{"formula": "B2NP", "sg": "P-4m2, #115", "case": "neutral phosphorus on the nitrogen site, supercell size: 64 atoms", "xc": "DFT (r2SCAN)", "computed widest gap near the Fermi level [eV]": 1.378, "computed gap between filled and empty levels [eV]": 1.378}
{"formula": "Ta4MnSi", "sg": "P4/mcc, #124", "xc": "DFT (PBEsol)", "elastic constant C33 [GPa]": 300.1, "elastic constant C44 [GPa]": 88.68, "Poisson's ratio (Hill average)": 0.323, "longitudinal speed of sound in a polycrystal [km/s]": 4.873, "transverse speed of sound in a polycrystal [km/s]": 2.494, "elastic Debye temperature [K]": 331.3}
{"formula": "RhPt8Al2(001) slab", "sg": "C2/m, #12", "case": "film 5.9 angstroms in thickness", "xc": "DFT (PBEsol)", "surface energy [J/m²]": 1.99}
{"formula": "WPt2Ni", "sg": "I4/mmm, #139", "xc": "EAM (force field)", "lowest optical phonon at the zone centre (negative if imaginary) [cm⁻¹]": 99.82}
{"formula": "KAuBr3(100) slab", "sg": "C2/m, #12", "case": "film 10.8 angstroms in thickness", "xc": "hybrid DFT (HSE06)", "computed smallest direct gap [eV]": 1.315}
{"formula": "NaRaIrH6(110) slab", "sg": "F-43m, #216", "case": "film 8.4 angstroms in thickness", "xc": "HISS+SOC", "remark": "doubtful: the cells may differ in a second way, such as a distortion that only some of them made, so their differences needn't come from the stated change", "computed smallest direct gap [eV]": 4.221}
{"formula": "RhCo(001) slab", "sg": "I41/amd, #141", "case": "film 12.9 angstroms in thickness", "xc": "BLYP", "work function [eV]": 4.29}
{"formula": "Sc3CoIn3Ge2", "sg": "P-62m", "xc": "DFT (PBEsol)", "volume [Å³ per atom]": 18.7}
{"formula": "AgPd3Zn2Si4", "sg": "C2, #5", "xc": "DFT (r2SCAN)", "transverse speed of sound in a polycrystal [km/s]": 2.501, "elastic Debye temperature [K]": 328.9}
{"formula": "V7W6", "sg": "R-3m, #166", "xc": "hybrid DFT (HSE06)", "computed band gap [eV]": 0.00}
{"formula": "trichromium silicide", "sg": "Pm-3n, #223", "case": "platinum-for-silicon substitution, 1 out of 8", "xc": "r2SCAN+rVV10", "substitution energy [eV]": 1.64}
{"formula": "MgTiGa2", "sg": "P4/mmm, #123", "case": "aluminum-for-magnesium substitution, 1 out of 8", "xc": "DFT (r2SCAN)", "remark": "doubtful", "substitution energy [eV]": -0.14}
{"formula": "lead(IV) sulfide(001) slab", "sg": "Pa-3, #205", "case": "film 10.3 angstroms in thickness", "xc": "mBEEF", "remark": "doubtful: it includes the strain energy of another functional's geometry", "surface energy [J/m²]": 0.19}
{"formula": "Ag3Al5", "sg": "P1, #1", "case": "neutral vacant aluminum site (site 3 of 5), 32-atom supercell, Ag-rich conditions", "xc": "DFT (LDA)", "remark": "doubtful: it includes the strain energy of another functional's geometry", "formation energy [eV]": 0.96}
{"formula": "Bi2O2Te", "sg": "I4/mmm", "case": "As substituting for Te, 1 in 5", "xc": "SCAN+rVV10", "remark": "doubtful: it includes the strain energy of another functional's geometry", "substitution energy [eV]": 1.58}
{"formula": "CsRbSn4Br10", "sg": "I422, #97", "xc": "vdW-DF-cx", "computed band gap [eV]": 2.27}
{"formula": "W2Mo3S9Se", "case": "neutral selenium on the sulfur site (site 1 of 9) in a sheet, supercell size: 30 atoms", "xc": "optPBE-vdW", "computed widest gap near the Fermi level [eV]": 1.758, "computed gap between filled and empty levels [eV]": 1.758}
{"formula": "Nb6WC2N5", "sg": "P1, #1", "case": "neutral carbon on the nitrogen site (site 2 of 5), supercell size: 28 atoms", "xc": "DFT (r2SCAN)", "density of states within about 0.4 eV of the Fermi level [states/eV per atom]": 0.347}
{"formula": "Zr2Sn3S7Se3", "sg": "Cm, #8", "case": "2D sheet, 1L nanosheet", "xc": "r2SCAN+rVV10", "electron affinity [eV]": 5.31}
{"formula": "Mg2ScWO6", "sg": "R3, #146", "case": "strontium-for-magnesium substitution (site 2 of 2), 1 out of 8", "xc": "DFT (PBEsol)", "substitution energy [eV]": 0.18}
{"formula": "HfZr2Ti4N7", "sg": "R3m", "case": "B substituting for N (site 7 of 7), 14.3% B", "xc": "DFT (r2SCAN)", "density of states within about 0.4 eV of the Fermi level [states/eV per atom]": 0.358}
{"formula": "Ga4Al2PSb5", "sg": "P3m1, #156", "case": "germanium-for-gallium substitution (site 4 of 4), 1 out of 12", "xc": "DFT (r2SCAN)", "remark": "doubtful: two programs disagree under PBEsol", "net spin moment of the cell [μB]": 0.359}
{"formula": "Mg2Au3Ag4(100) slab", "sg": "C2/m, #12", "case": "film 8.7 angstroms in thickness", "xc": "DFT (r2SCAN)", "mean distance to the nearest neighbour [Å]": 2.791, "distance between the film's outermost nuclei [Å]": 7.227, "shortest distance between two atoms [Å]": 2.768}
{"formula": "AgNCO", "sg": "P21/m, #11", "case": "nickel-for-silver substitution, 1 out of 8", "xc": "r2SCAN+rVV10", "net spin moment of the cell [μB]": 1, "largest spin moment on one atom [μB]": 0.978}
{"formula": "Ga5N3As2", "sg": "C2", "xc": "hybrid DFT (HSE06)", "mean distance from Ga to its 2 nearest neighbours [Å]": 2.001}
{"formula": "NbFe", "sg": "Pm-3m", "xc": "SevenNet-l3i5 (machine-learned potential)", "volume [Å³ per atom]": 14.3}
{"formula": "WMoS2Te2", "sg": "Pm, #6", "case": "2D sheet, 1L nanosheet", "xc": "r2SCAN+D3(BJ)", "computed band gap [eV]": 1.21}
{"formula": "cubic strontium titanate", "sg": "Pm-3m, #221", "case": "palladium-for-titanium substitution, 1 out of 8", "xc": "PBEsol+DMFT", "largest lasting moment of a d shell in the paramagnet [μB]": 0.027, "largest instantaneous moment of a d shell [μB]": 1.102}
{"formula": "InAl3B2As6", "sg": "P1, #1", "xc": "r2SCAN+SOC", "computed gap between filled and empty levels [eV]": 0.131}
{"formula": "BaRh2Zn", "sg": "R3m, #160", "xc": "HISS+SOC", "density of states within about 0.2 eV of the Fermi level [states/eV per atom]": 0.315, "mean Fermi velocity [10⁵ m/s]": 6.668}
{"formula": "LiSc2RuO6", "sg": "P21/c, #14", "case": "titanium-for-scandium substitution, 1 out of 8", "xc": "DFT (PBEsol)", "remark": "not the ground state", "substitution energy [eV]": 0.58}
{"formula": "Mn2InTaO6", "sg": "R3, #146", "case": "neutral tantalum on the indium site, supercell size: 40 atoms", "xc": "DFT (r2SCAN)", "mean outward shift of the defect site's first shell of neighbours [Å]": -0.094, "largest shift of a host atom [Å]": 0.139}